(100)-oriented body-centered tetragonal Sn surface (I4/mmm, tetragonal), 10.9 Å film; GGA-PBE; surface energy γ: 0.4 J m-2 [experiment: Sn (I41/amd): mean surface energy 0.68 J/m² (at the melting point)]
(0001)-oriented rhombohedral InCu3O2 surface (R-3m, rhombohedral), 9.7 Å film; WC (remark: doubtful: it includes the strain energy of another functional's geometry); surface energy γ: 0.3 J m-2
(010)-oriented orthorhombic AlNbO4 surface (Cmmm, orthorhombic), 13.2 Å film; r²SCAN (remark: doubtful: it includes the strain energy of another functional's geometry); surface energy γ: 0.5 J m-2
RuIr (P4/mmm), (110) surface, 11.4 Å film; GGA-PBE; surface energy γ: 3.0 J m-2
(11-20)-oriented wurtzite InSb surface, 6.9 Å film; WC (remark: doubtful: it includes the strain energy of another functional's geometry); surface energy γ: 0.4 J m-2
MgTiNi2Bi2 (R3m), (11-20) surface, 4.3 Å film; PW91 (remark: doubtful: it includes the strain energy of another functional's geometry); surface energy γ: 0.9 J m-2
zinc-blende GaAs (F-43m), (110) surface, 6.1 Å film; MACE-MPA-0 (machine-learned potential); surface energy γ: 0.6 J m-2 [experiment: surface energy 0.76 J/m² (single crystal, (110) face, double cantilever beam)]
Si3C2Ge (I-4m2), (100) surface, 9.7 Å film; GGA-PBEsol; surface energy γ: 1.2 J m-2
(10-10)-oriented wurtzite MgTe surface, 12.0 Å film; PET-OMAD-S (machine-learned potential); surface energy γ: 0.3 J m-2
(100)-oriented orthorhombic Ga4AlAs5 surface (Imm2, orthorhombic), 4.0 Å film; PET-OMat-S (machine-learned potential); surface energy γ: 0.5 J m-2
(001)-oriented cubic CsO4Cl surface, 12.1 Å film; GGA-PBE; surface energy γ: 0.1 J m-2
(001)-oriented orthorhombic Mg4ZnO5 surface (Immm, orthorhombic), 7.5 Å film; GGA-PBEsol; surface energy γ: 2.4 J m-2
(11-20)-oriented rhombohedral InGaN2 surface (R-3m, rhombohedral), 9.4 Å film; GGA-PBEsol; surface energy γ: 1.5 J m-2
(111)-oriented antifluorite Ir2P surface, 6.5 Å film; PET-OMat-S (machine-learned potential); surface energy γ: 1.9 J m-2
(100)-oriented tetragonal Sr2ZrTiO6 surface (I4/m, tetragonal), 8.5 Å film; rigid-ion Morse (force field); surface energy γ: 1.7 J m-2
(0001)-oriented hexagonal Na3Bi surface (P63/mmc, hexagonal), 19.3 Å film; GGA-PBE (remark: doubtful: it includes the strain energy of another functional's geometry); surface energy γ: 0.2 J m-2
(11-20)-oriented hexagonal CrSe surface (P63/mmc, hexagonal), 7.4 Å film; GGA-PBE (remark: not the ground state; doubtful: it includes the strain energy of another functional's geometry); surface energy γ: 0.5 J m-2
FeB4 (Pnnm), (010) surface, 10.5 Å film; SCAN (remark: doubtful: it includes the strain energy of another functional's geometry); surface energy γ: 3.8 J m-2
(110)-oriented orthorhombic CoNiSi2 surface (Pmm2, orthorhombic), 6.6 Å film; PET-OMat-S (machine-learned potential); surface energy γ: 1.2 J m-2
(311)-oriented cubic Al surface (Fm-3m, cubic), 10.9 Å film; WC (remark: doubtful: it includes the strain energy of another functional's geometry); surface energy γ: 1.1 J m-2 [experiment: Al (Fm-3m): mean surface energy 1.14 J/m² (in ultra high vacuum or helium)]
(100)-oriented γ-P3N5 surface, 6.5 Å film; LDA; surface energy γ: 4.0 J m-2
Hg2STe (R3m), (11-20) surface, 8.7 Å film; PET-MAD-S 1.6 (machine-learned potential); surface energy γ: 0.1 J m-2
MgO (Fm-3m), (001) surface, 8.4 Å film; PBE+D3; surface energy γ: 1.4 J m-2 [experiment: surface energy 1.2 J/m² ((001) face, extrapolated to 0 K, cleavage or contact angle)]
(11-20)-oriented rhombohedral CuInSTe surface (R3m, rhombohedral), 8.4 Å film; rSCAN (remark: doubtful: it includes the strain energy of another functional's geometry); surface energy γ: 0.3 J m-2